Computed values

Task: estimate the PBEsol on HSE06 geometries result for the F–S complex (F_i–S_O) in alpha-quartz silicon(IV) oxide (space group P3_221) (charge 0, spin 1/2, about C1 symmetry, nucleus: Si with 3 O at 1.60 to 1.61 Å and 1 S at 2.09 Å, 2.09 Å from the atom with the most spin).
Answer: N↑ − N↓ in the atom's Voronoi cell 0.010 electrons

Q: What does TASK on r2SCAN geometries give for In2O3 (Ia-3) with S on 2.08% of the O sites (9.5×10²⁰ cm⁻³) (periodic array of neutral dopants, at the undoped r2SCAN lattice, no spin-orbit coupling) (remark: not checked against measurements)?
A: The relative conduction band velocity at E_F assuming one electron per dopant (doped over undoped, with the dopant-array band-folding correction) is 1, the spectral weight of the unfolded conduction band at the level corresponding to one electron per dopant is 97 %, the S-projected weight of the conduction band at the E_F expected for one electron per dopant is 1.2 % and the replaced-atom character of the undoped conduction band at the energy corresponding to a filling of one electron per dopant is 0.9 %.

Q: What does LAK on r2SCAN geometries give for an In atom (bonded to 5 O; to 6 O without the defect; 2.36 Å from the defect) at an O vacancy (charge +2; the missing O was bonded to 2 In and 2 Zn; nearest metals In at 2.4 Å, In at 2.4 Å, Zn at 2.5 Å, Zn at 2.5 Å and Zn at 2.8 Å) in amorphous In-Zn oxide (In:Zn = 1:2) (remark: such values missed their lab check, which had only other elements; a learned potential made the glass; includes a lasting rearrangement of the glass)?
A: The ¹¹⁵In C_Q is -219 MHz.

Q: What does r2SCAN with a full core hole give for an O atom (neighbours Ga at 1.89 Å (which has 4 O), In at 2.25 Å (5 O), In at 2.29 Å (5 O), In at 2.36 Å (5 O); 2.66 Å from the defect) at an O vacancy (charge +2; the missing O was bonded to 1 In, 1 Ga and 1 Zn; nearest metals In at 2.2 Å, Zn at 2.7 Å, Ga at 2.8 Å, Zn at 3.0 Å and Zn at 3.2 Å) in a-InGaZnO4 at a low density of 5.24 g/cm³ (1 eV broadening, energy scale calibrated to ZnO's measured peak) (remark: not checked against measurements; a learned potential made the glass)?
A: The X-ray absorption cross-section σ at O K-edge peak 1 of 4 is 0.97 Mb, the oxygen K-edge photoabsorption cross section at peak 2 of 4 is 0.69 Mb, the O K-edge absorption cross section at the 3rd of 4 peaks is 0.73 Mb and the O K-edge NEXAFS peak height (absolute cross section, 4th of 4 peaks) is 0.44 Mb.

Task: estimate the HISS result for vanadium (V, which isn't a vacancy) on Ga's site in zinc-blende GaP (space group F-43m) (net spin 2 μB at charge 0 and 3 μB at charge -1) (remark: this method missed its lab check).
Answer: (−1/0) level relative to the valence band maximum 1.64 eV and (−1/0) level's depth below the conduction band minimum 0.91 eV

Q: What does RPBE on r2SCAN geometries give for vacancy-assisted Ta migration in dinickel silicide (space group Pnma) (on Ni's site, paired with a vacancy of Ni, axes b < a < c) (remark: the same calculation in r2SCAN missed its lab check)?
A: The diffusion activation energy at constant vacancy concentration is 1.35 eV.

Task: estimate the RPBE//rev-vdW-DF2 result for the deposition of HfSi2(s) from HfF4(g) and 4 SiH4(g), releasing 2 SiF2(g) and 8 H2(g) (remark: this method missed its lab check, putting depositions too far uphill).
Answer: ΔE_elec of reaction 3.09 eV, reaction free energy at 200 °C with each gas at 1 bar 0.10 eV, reaction free energy at 300 °C with each gas at 1 bar -0.46 eV and reaction free energy at 400 °C with each gas at 1 bar -1.04 eV

Q: What does DFT (r2SCAN) give for an O atom (bonded to 1 In and 3 Zn; 2.82 Å from the defect) at an O vacancy holding one H (charge +1; as H on metal; the missing O was bonded to 3 In; nearest metals In at 2.0 Å, In at 2.0 Å, In at 2.2 Å, Zn at 3.3 Å and In at 3.6 Å) in amorphous oxide of In and Zn in the atomic ratio 5:1 (remark: such values missed their lab check; a learned potential made the glass)?
A: The ¹⁷O quadrupole coupling constant (C_Q) is -2.40 MHz and the EFG asymmetry parameter η is 0.68.

Task: estimate the DD-PBE0 on HSE06 geometries result for the H–Sr complex (H_i–Sr_Hf) in monoclinic hafnium(IV) oxide (space group P2_1/c) (charge 0, spin 1/2, about C1 symmetry, nucleus: Hf with 7 O at 2.03 to 2.28 Å, 3.91 Å from the atom with the most spin) (remark: this charge is never the stable one).
Answer: N↑ − N↓ in the atom's Voronoi cell 0.007 electrons

Q: What does r2SCAN+rVV10 give for a surface Si atom (bonded to 3 N, and to F of the adsorbate; 0.2 Å below the adsorbate-free surface's top heavy atom; one of 3 alike) beside reacted NF3 (split into N (on N) and 3 × F (on Si)) on pristine β-Si3N4(0001) (coverage 0.67 per nm²) (remark: the surface is metastable, as it has a lower form; other products may be lower)?
A: The shortest Si–N bond is 1.70 Å, the largest bond length d(Si–N) is 1.73 Å and the substrate–adsorbate bond distance d(Si–F) is 1.57 Å.

Task: estimate the r2SCAN on r2SCAN+rVV10 geometries result for nitrogen-doped 2H-WS2 (P63/mmc) at a doping level of 3.7×10²⁰ atoms/cm³ (1% S-site substitution) (bulk layered crystal, periodic array of neutral dopants, at the undoped r2SCAN+rVV10 lattice, no spin-orbit coupling) (remark: not checked against measurements; the mass is rough, as the band is strongly mixed).
Answer: folding-corrected band slope dE/dk at the Fermi surface relative to the undoped band's 0.82

Q: What does DFT (r2SCAN) give for a Zn atom (bonded to 4 O; 2.87 Å from the defect) at an O vacancy holding one H (charge -1; as H on metal; the missing O was bonded to 2 Ga and 1 Zn; nearest metals Ga at 1.9 Å, Zn at 2.1 Å, Ga at 2.6 Å, Zn at 3.0 Å and Zn at 3.1 Å) in amorphous oxide of Ga and Zn in the atomic ratio 1:1 (remark: not checked against measurements; a learned potential made the glass; metals trap two of the electrons; without the cell's charged background, about 0.2 eV higher per unit of positive charge; with the core hole its sign may differ)?
A: The Zn 1s binding energy shift in the initial-state approximation, relative to the Zn mean in the pristine film is -0.41 eV and the Zn 1s binding energy shift in the initial-state approximation, relative to the same atom without the defect is -0.06 eV.

Task: estimate the r2SCAN-D4/SMD//B3LYP-D4 result for acid hydrolysis of the Zr–O bond in the ZrO2 cluster model Zr(OH)3-OZr(OH)3 by aqueous H3O⁺ (6 further explicit waters, etchant at 1 mol/L, hydrolysis) (remark: this method missed its lab check; the change with temperature is unreliable; the metal has fewer neighbors than in many solids, so may react far more easily than its film; the metal may hold too few waters; ωB97M-V's barriers on metals are below measured ones; forms with a further bridge, which can be much lower, were left out).
Answer: log10 of the Eyring rate constant per bond (s⁻¹) at 80 °C and 1 M etchant 4.0 and log10 of the Eyring rate constant per bond (s⁻¹) at 160 °C and 1 M etchant 5.6

Task: estimate the RPBE on r2SCAN geometries result for Rh-site Ag (AgRh) in rhodium monosilicide (space group Pnma) (rich limits set by the pure elements or spontaneous vacancies, ignoring other compounds) (remark: not checked against measurements).
Answer: heat of solution of bulk silver at the Rh-rich limit 2.23 eV and heat of solution of bulk silver at the Si-rich limit 0.65 eV

Q: What does DFT (r2SCAN) give for a Zn atom (bonded to 4 O; 3.20 Å from the defect) at an O vacancy holding two H (charge 0; as two H on metals; the missing O was bonded to 3 Ga; nearest metals Ga at 1.7 Å, Ga at 1.9 Å, Ga at 2.1 Å, Zn at 2.9 Å and Ga at 3.0 Å) in amorphous oxide of Ga and Zn in the atomic ratio 5:1 (remark: such values missed their lab check; a learned potential made the glass)?
A: The ⁶⁷Zn quadrupole coupling C_Q (eQV_zz/h) is -22.8 MHz and the EFG asymmetry parameter η is 0.81.

Task: estimate the PBEsol ΔSCF on r2SCAN+rVV10 geometries result for an Al atom (in CH3Al; bonded to C, and to N of the surface) of the adsorbed product of the step AlMe2* → AlMe* + Me* (earlier: AlMe3 monomer dissociates at its bond to Me) on bare TiN(100) (coverage 0.86 per nm²) (remark: its lab check passed, but had no case like this; the program warned about the relaxation's electronic state; its calibration, in a metal, may not carry over; the product may have lower forms).
Answer: binding energy of the Al 2p3/2 photoemission line (zero at the Fermi level, calibrated using one measured line) 72.43 eV